Calculated properties

Calculations on the reaction Si-O + H2 → Si-H + H-O of one molecule with one Si-O bond in amorphous SiOₓ with x = 1.75 (modelled as Si40O70) (at one 1.63 Å bond picked as typical, with the attacked Si bonded to 3 O and 1 Si, and the leaving O to 2 Si at an angle of 144° to the bond, with the molecule beside it, before it reacts) with r2SCAN+rVV10 (remark: the glass is a bond-switching model) yield a Bader charge of the attacked Si of 2.56 e, a Bader charge of the leaving O of -1.64 e, a Bader charge of the molecule's attacking H of 0.02 e and a Bader charge of the transferred H of -0.02 e.